According to r2SCAN, the (001) facet of ZrTa$_{5}$Mo$_{6}$ (No. 71) (d$_{slab}$ = 13.6 Å) has an average DOS within approximately ±0.2 eV of the Fermi level of 0.885 states/eV per atom.